Computed values

Ge vacancy near the SiO<sub>2</sub> interface with fully relaxed (001)-oriented Si<sub>0.25</sub>Ge<sub>0.75</sub>, 6.1 angstroms inside the Si<sub>0.25</sub>Ge<sub>0.75</sub> from interface 2, at a site with 3 Ge and 1 Si bonds
functional: TASK
remark: one site in one model; a nearby site is lower; a lower state of another sort isn't counted; the same calculation in HSE06 missed its lab check
transition level above valence band of Si0.25Ge0.75 (-1/-2): 0.53 eV